Formula, Space group, Case, Theory, Remark, Result, lab value
RbSrMg₄, "F-43m, No. 216", -, PBEsol, -, energy of formation 0.07 eV per atom, -
MgAuZn2Se4, I-42m, -1.2% biaxial strain in the (001) plane, BLYP, -, "density of states within about 0.2 eV of the Fermi level 0.673 states/eV per atom; energy relative to the unstrained cell 0.568 meV/atom; mean in-plane stress, positive in tension -0.507 GPa", -
CoPdNi4, P3m1, -1.2% uniaxial strain along [11-20], PBEsol, -, volume 11.2 Å³ per atom, -
elemental sulfur, "Cmme, No. 67", at 1 GPa, rVV10, without LO-TO splitting, top optical phonon 704 cm⁻¹, "S (orthorhombic (rhombic), Fddd) at ambient pressure: highest zone-centre phonon = 473 cm⁻¹ (polycrystal, 300 K, Raman-active Ag internal mode, Raman scattering)"
Fr₂LaInI₆, "Fm-3m, No. 225", -, r2SCAN+D3(BJ)-ATM, -, volume 53.0 Å³ per atom, -
Ta₆O, "C2/m, No. 12", -2.4% equibiaxial strain in (001), r2SCAN, -, longest distance from Ta to its first shell of neighbours 2.235 Å; strain normal to the (001) plane 2.451 %, -
LiAgAl2Se4, I-42m, -, AM05, doubtful: it includes the strain energy of another functional's geometry, energy of formation -0.79 eV per atom, -
Ga2AlP2As, I-4m2, "-2.25% biaxial strain in the (001) plane, other dimensions held", r2SCAN-L, -, calculated band gap 1.55 eV, -
CaLa₂Te₃, "P-3m1, No. 164", -, HSE06, without LO-TO splitting, top optical phonon 166 cm⁻¹, -
MoSSe, Cm, +0.75% biaxial strain in the (100) plane, GFN1-xTB (tight binding), doubtful: it relaxed to a cell whose proportions differ from the given one's by over 8%, volume 19.1 Å³ per atom, -
MgMnNi4Au2N2, I4/mmm, -3% biaxial strain in the (100) plane, vdW-DF-cx, not the ground state, net moment 0.35 μB per atom, -
BaPtSn3, I4mm, -, r2SCAN, -, volume 27.1 Å³ per atom, -
Sr₂OTe, "P4/nmm, No. 129", -, HSE06, -, calculated smallest direct gap 2.844 eV, -
SrGeNb₂O₈, "C2/m, No. 12", "-3% (001) biaxial strain, out-of-plane dimension fixed", r2SCAN, -, calculated band gap 4.40 eV, -
CdHgZn₂S₄, "Cm, No. 8", -, HLE16, -, mean electronic relative permittivity 4.844; long-wavelength refractive index (mean over directions) 2.201, -
Ag4SiGeTe6, Cm, -, PET-OMat-S (machine-learned potential), -, lowest optical phonon at the zone centre (negative if imaginary) 24.86 cm⁻¹, -
BaScCu₂Ge₂, "P-3m1, No. 164", fixed BaYCu₂Ge₂ cell, r2SCAN, -, mean distance to the nearest neighbour 2.745 Å; mean distance from the Sc site to its 12 nearest neighbours 2.878 Å, -
CdSiN2, I-42d, at 2 GPa, r2SCAN, -, lattice constant a 4.799 Å; lattice constant c 8.127 Å; density 5.981 g/cm³; mean distance to the nearest neighbour 1.876 Å; shortest distance from N to its first shell of neighbours 1.742 Å; longest distance from N to its first shell of neighbours 1.742 Å, -
gallium germanium telluride, "C2/m, No. 12", -, HSE06, doubtful: the result may owe much to the strain of another method's geometry, calculated band gap 0.29 eV, -
Cu₂HgSiSe₂S₂, "Fmm2, No. 42", -, PBEsol, -, volume 20.4 Å³ per atom, -
Ba₂CaSnTe₄, "P2/m, No. 10", -, PBEsol, without LO-TO splitting, top optical phonon 171 cm⁻¹, -
LuCoF₆, "R-3, No. 148", -, PBEsol, -, volume 15.5 Å³ per atom, -
CsRbLi2Te2, P4mm, -, HSE06, -, calculated smallest direct gap 3.053 eV; hole mass (harmonic mean over directions) 0.742 m_e; shear modulus (Hill average) 9.84 GPa; Young's modulus (Hill average) 24.66 GPa; elastic constant C11 34.23 GPa; elastic constant C12 8.75 GPa, -
Ba₃GeO, "Pm-3m, No. 221", -, PBEsol+D3, -, energy of formation -1.36 eV per atom, -